r2SCAN meta-GGA run on YCoGa3Ge [I4mm] finished: atomic volume = 17 Å³/atom
r2SCAN+rVV10 run on HgKCs3Se3 [P-62c] finished: density = 4.56 g/cm^3, formation energy ΔEcp relative to the most competing phases = 61 meV per atom, atomisation energy per atom = 2.61 eV/atom